Simulation summary

We ran r2SCAN on C_N at the PSF on the (11$\bar{2}$0) plane in AlN (P6$_{3}$mc) (with a shift of 1/2[1-101], charge -1) (remark: not checked against measurements) and found that its segregation energy (on the site nearest the fault plane, negative if bound) is 0.061 eV and its segregation energy (on the lowest site near the fault, negative if bound) is -0.009 eV. When $\mathrm{Ir_{Si}}$ in CoSi$_{2}$ (Fm$\bar{3}$m) is calculated with PBEsol (remark: not checked against measurements), the formation energy relative to that of Ir's most stable site (extreme Co-rich limit, where a native defect costs no energy) is 1.27 eV, the formation energy relative to that of Ir's most stable site (extreme Si-rich limit, where a native defect costs no energy) is 2.56 eV and the formation energy relative to that of Ir's most stable site (chemical potentials midway between their two extremes) is 1.92 eV. We ran rev-vdW-DF2 on the dissociation step CHCCCHC(a) → CHCC(a) + CHC(a) on the Si-terminated C49-TiSi$_{2}$(021) slab (bulk cell with a < c < b) (remark: not checked against measurements; the surface itself rearranges) and found that its reaction energy (each species adsorbed separately) is 0.20 eV. When the etch step *GaCl2 + *N + HF(g) + HF(g) → *GaCl2-F + *N-H + HF(g) (HF splitting its H-F bond over GaCl2 and N, with a second HF as the proton's relay) on GaN(0001), with three Cl for every four top Ga atoms (1.05 nm² cell) is calculated with r2SCAN+rVV10 (remark: not checked against measurements; the polar slab has an unscreened field), the co-adsorption energy of both molecules before reaction (negative if bound) is -1.21 eV. When the reaction Mg(C2H5)* + Cl* + C2H6(g) → Mg(C2H5)2* + HCl(g) at a top Mg atom (originally bonded to 5 Cl) on MgCl$_{2}$(10$\bar{1}$4) facet (1.56 nm² cell) is calculated with RPBE//r2SCAN+rVV10 (remark: not checked against measurements), the reaction energy of the ligand's uptake is 3.06 eV. We ran transition-state theory on r2SCAN+rVV10 on one H2O molecule in HfAl$_{2}$O$_{5}$ in non-crystalline form (at one cell's bottleneck, centred 1.72 Å from the nearest atom of the undisturbed glass, closest contact H to O 1.45 Å) (remark: not checked against measurements; a learned potential made the glass; bonds of the glass change; for the intact gas, which may also react with the glass; the gas reacts beyond the saddle; uncertain by an order of magnitude or more; a real film may be far more permeable) and found that its log10 of the permeability in mol/(m s Pa) (that cell's, dilute gas, 200 °C) is -37.8 and its log10 of the permeability in mol/(m s Pa) (that cell's, dilute gas, 400 °C) is -31.5. When a Ga atom (bonded to 4 O; 3.54 Å from the defect) at interstitial H (charge -1; as a hydroxyl; nearest metals Ga at 2.4 Å, Zn at 2.6 Å, In at 2.8 Å, Ga at 3.1 Å and Zn at 3.3 Å) in am-InGaZnO$_{4}$ is calculated with r2SCAN (remark: not checked against measurements; a learned potential made the glass; metals trap two of the electrons, and in HSE06 such forms are almost never as stable as charge +1; includes a lasting rearrangement of the glass; without the cell's charged background, about 0.2 eV higher per unit of positive charge; with the core hole its sign may differ), the initial-state Ga 1s binding-energy shift (relative to its element's mean in the defect-free film) is 0.64 eV and the initial-state Ga 1s binding-energy shift (relative to the same atom without the defect) is 0.17 eV. When the step along [011] on the Al-ended (100) surface of RuAl (Pm-3m) (unreconstructed, one layer high, from the vicinal (2 -1 1) surface with terraces 4.2 Å wide, second lowest-energy edge termination in PBEsol at midway chemical potentials, whose least coordinated atom is Al with 4 neighbours, with 1 more Al atom per period than the crystal and its terraces would have) is calculated with LDA on rescaled PBEsol geometries (remark: such dipoles came out smaller than the few measured ones), the step dipole moment per period (positive if it lowers the work function) is -0.493 D. We ran r2SCAN+rVV10 on the reaction Si-O + HF → Si-F + H-O of one molecule with one Si-O bond in Zn$_{2}$SiO$_{4}$ in non-crystalline form (at one 1.6 Å bond picked for a low transition state, with the attacked Si bonded to 4 O, and the leaving O to 1 Si and 1 Zn at an angle of 109° to the bond, with the molecule beside it, before it reacts) (remark: a learned potential made the glass; other bonds change too; the molecule is no longer intact at the start) and found that its Bader charge of the attacked Si is 3.23 e, its Bader charge of the leaving O is -1.49 e, its Bader charge of the molecule's F is -0.77 e and its Bader charge of the transferred H is 0.70 e. We ran LAK with a full core hole on r2SCAN geometries on an O atom (neighbours Ga at 2.05 Å (which has 6 O), In at 2.13 Å (6 O), In at 2.15 Å (5 O), In at 2.19 Å (6 O)) in amorphous indium gallium zinc oxide with an atomic ratio of In:Ga:Zn = 10:1:1 (defect-free, quenched sample 3, 1 eV broadening, energy scale calibrated to ZnO's measured peak) (remark: such values missed their lab check; a learned potential made the glass) and found that its onset of the O K-edge absorption (where the cross-section reaches 0.25 Mb) is 531.94 eV, its centroid of the O K-edge absorption (over 528 to 548 eV) is 538.54 eV, its peak energy of the O K-edge absorption (1st of 3 peaks) is 533.4 eV, its peak energy of the O K-edge absorption (2nd of 3 peaks) is 535.7 eV and its peak energy of the O K-edge absorption (3rd of 3 peaks) is 539.4 eV. We ran r2SCAN+rVV10 on SiMe3(OEt) adsorbed on bare Cu2O(111) (coverage 0.81 per nm², intact) (remark: not checked against measurements) and found that its adsorption energy (negative if bound) is -1.31 eV. When a GaSe-like AlTe monolayer supported by a monolayer of polar α-phase In$_{2}$Se$_{3}$ (1×1 on 1×1 cells, the polar layer strained to fit, the polar layer's dipole towards GaSe-type AlTe, which lies on its fourfold side) is calculated with r2SCAN+rVV10 (remark: not checked against measurements), the valence band maximum relative to the vacuum above (at 0.33 of the way from Γ to M) is -5.334 eV, the share of the valence band maximum on layer 1 from the bottom is 100 %, the share of the valence band maximum on layer 2 from the bottom is 0.00 %, the conduction band minimum relative to the vacuum above (at Γ) is -4.049 eV, the share of the conduction band minimum on layer 1 from the bottom is 88 % and the share of the conduction band minimum on layer 2 from the bottom is 12 %. When a vacancy of C in C (Fd-3m) (charge -1, spin 3/2, about Td symmetry, nucleus: C with 4 C at 1.54 to 1.55 Å, 2.44 Å from the atom with the most spin, mean of 12 alike) is calculated with PBEsol on HSE06 geometries, the isotropic ¹³C hyperfine coupling a is 10.2 MHz, the axial ¹³C hyperfine coupling b (A∥ = a + 2b) is 1.43 MHz and the net spin on the atom (in its Voronoi cell) is 0.033 electrons. We ran PBEsol on a rutile cell of 8 TiO$_{2}$ formula units in which silicon replaces 1 of the titanium atoms ((110) film clamped to the lattice of IrO2, space group Cm, the ideal rutile cell's axes a ≤ b, single domain at 0 K and fixed strain) (remark: the same calculation in r2SCAN+rVV10 missed its lab check; for one orientation of the dopants; the cell is polar, so this may be a frozen ferroelectric's response; undoped rutile TiO2 comes out much too soft) and found that its lowest principal static permittivity is 42.5, its middle principal static permittivity is 57.0 and its highest principal static permittivity is 61.5. We ran r2SCAN-D4/SMD//B3LYP-D4 on F⁻ attack on a Si(CH$_{3}$)(OH)$_{2}$-NHSiH$_{3}$ cluster representing SiCN with Si–N bond rupture in aqueous medium (3 further explicit waters, etchant at 1 mol/L, associative path) (remark: this method missed its lab check; in ωB97M-V/SMD it lies below a neighboring minimum, so is no barrier from that side) and found that its Gibbs energy of the third transition state relative to the separated reactants (Si-N breaks and H transfer, 25 °C) is 56.3 kJ/mol. When O-precovered Ru(10$\bar{1}$5) (14.8 O per nm²) with adsorbed CCC (1.35 nm² cell) is calculated with rev-vdW-DF2 (remark: this method missed its lab check on clean surfaces; the layer rearranges into a higher form than its reference, and a lower one may exist; the search may have missed a lower arrangement of the layer), the formation energy (against CH4(g) and H2(g)) is 7.69 eV and the change in adsorption energy from the clean surface (positive if weaker) is 3.82 eV. When the $\mathrm{H_{i}}$-$\mathrm{Na_{Zn}}$ complex in ZnO (charge 0) is calculated with r2SCAN, the Bader charge of Zn (one atom 4.8 Å from the defect's centre) is 1.27 e. We ran PBEsol ΔSCF on r2SCAN+rVV10 geometries on a surface O atom (bonded to H and 2 Al; donating an H bond to O; 2.5 Å below the adsorbate-free surface's top heavy atom) beside reacted SiHCl3 (split into Cl2H2OSi (with OH from the slab, with no bond to the surface) and Cl (on Al)) on amorphous Al$_{2}$O$_{3}$ surface at a coverage of 7.2 OH per nm² (coverage 0.90 per nm²) (remark: its lab check passed, but had no case like this; one small patch, and a learned potential made the glass; the surface is metastable, as it has a lower form; other products may be lower) and found that its core-level O 1s binding energy (from the vacuum level of the adsorbate-free surface, calibrated to one measured line) is 537.71 eV and its core-level O 1s binding-energy shift (relative to the substrate's own line) is 1.67 eV. When the band of the scissor of NH2 bonded to Si (one mode per cell) at the reacting site after the step NH3(g) → NH2* + H* (at two bonded surface atoms (bare Si and bare Si)) on otherwise hydrogen-terminated Si(110) surface (1.3 nm² cell) is calculated with rev-vdW-DF2 (remark: the product may have lower forms), the harmonic wavenumber is 1522 cm-1. When wurtzite-structure GaN with 29.2% of its cation sites occupied by Sc (stress-free, one quasi-random Ga34Sc14N48 cell, uniform polarization reversal through the layered hexagonal structure) is calculated with PBEsol (remark: the same calculation in r2SCAN+rVV10 missed its lab check; real films switch at far lower fields), the intrinsic coercive field from the path's steepest slope (forward) is 21.1 MV/cm and the intrinsic coercive field from the path's steepest slope (backward) is 21.1 MV/cm. When fluorite AuAl2(110) with 7.8 O atoms per nm², deposited at random and annealed (mean of 2 samples, 153 Å² surface cell) is calculated with PBEsol + Boltzmann transport (remark: the same calculation in r2SCAN missed its lab check on pure metals; the bare face reconstructs in this cell), the diffuseness 1 - p of electron scattering (share of drift momentum lost, 0 if specular) is 0.858, the added resistivity times thickness per surface of a thick film (averaged over current directions) is 15.08 μΩ cm nm, the added resistivity times thickness per surface of a thick film (current along [1-10]) is 14.98 μΩ cm nm and the added resistivity times thickness per surface of a thick film (current along [001]) is 15.19 μΩ cm nm. When the step in which adsorbed CH$_{3}$C(CH)O and adsorbed O react to give adsorbed CH$_{3}$C(C)O and adsorbed OH on Ni(111) is calculated with harmonic transition-state theory on RPBE//rev-vdW-DF2, the log10 of the forward rate constant in s⁻¹ (200 °C, per site at unit coverages) is -0.6, the log10 of the forward rate constant in s⁻¹ (300 °C, per site at unit coverages) is 1.8, the log10 of the forward rate constant in s⁻¹ (400 °C, per site at unit coverages) is 3.5 and the log10 of the backward rate constant in s⁻¹ (300 °C, per site at unit coverages) is 3.4. We ran r2SCAN with HSE06 band edges on $\mathrm{La_{Ti}}$ in rutile TiO$_{2}$ (remark: this method missed its lab check) and found that its highest stable charge is 1 e and its lowest stable charge is -1 e. When $\mathrm{C_{N}}$ in β-Si$_{3}$N$_{4}$ (P6$_{3}$/m) (2c (on the threefold axis) N site, charge -1, no free-carrier scattering, averaged over directions) is calculated with PBEsol (partly with r2SCAN force constants) + T-matrix and Boltzmann transport (remark: the same calculation in r2SCAN missed its lab check on dopants that give free carriers; the defect's scattering is probably a little low; the change in the bonds probably reaches beyond the atoms calculated; this method makes the pure crystal's conductivity far too high), the lattice thermal conductivity at 300 K (1e17 defects/cm³) is 163 W/(m K), the lattice thermal conductivity at 300 K (1e18 defects/cm³) is 163 W/(m K), the lattice thermal conductivity at 300 K (1e19 defects/cm³) is 160 W/(m K), the lattice thermal conductivity at 300 K (1e20 defects/cm³) is 142 W/(m K) and the lattice thermal conductivity at 300 K (1e21 defects/cm³) is 86.1 W/(m K).